Task: estimate the HSE06 result for Nb$_{2}$CSb in No. 166.
Answer: N(E) within ~0.4 eV of E$_{F}$ 0.524 states/eV per atom

Q: What does MS-PBEl give for Rh$_{2}$FeSe$_{4}$ in No. 2?
A: The N(E) within ~0.4 eV of E$_{F}$ is 0.384 states/eV per atom and the highest spin moment of any atom is 1.514 μ_B.